compound & symmetry & case & method & electron work function [eV] \\
\hline
Y$_{5}$GeTe$_{4}$ & - & (001) thin film, about 9 Å thick, with lutetium in place of the outermost yttrium & PBEsol & 3.2 \\
MoVSeTe3 & C2/m & sheet, 4 layers & r²SCAN+rVV10 & 5.0 \\
MoPd$_{3}$(100) surface & I4/mmm & 3.8 Å slab & vdW-DF3-opt2 & 5.3 \\
HfSn$_{2}$PtSe$_{8}$ & - & antimony atom occupying a tin lattice site (site 2 of 2) in a sheet, 1-in-6 replacement & r2SCAN & 5.5 \\
Ti$_{4}$CuSi$_{4}$(010) surface & C2/m & 7.2 Å slab & SG4 & 4.1 \\
nickel disulfide & - & (100) thin film, about 9 Å thick, with tellurium in place of the outermost sulfur & r2SCAN & 4.4 \\
La3Pt3Ni & Imm2 & (100) surface, 10.1 Å film & PBEsol & 3.4 \\
Ta$_{2}$MoCrN$_{4}$(11$\bar{2}$0) surface & P$\bar{6}$m2 & 4.2 Å slab & PBEsol & 3.9 \\
CaCuAl & I4/mmm & (100) surface, 4.3 Å film & r2SCAN & 3.1 \\
MoAlSb & - & (100) film, about 9 Å thick, with Ga for the outermost Al & LDA & 4.4 \\
AgInSn$_{3}$(100) surface & C2/m & 9.2 Å slab & r²SCAN+SOC & 4.0 \\
Zr2Ta2WC5 & C2/m & (100) surface, 13.8 Å film & PBEsol & 4.3 \\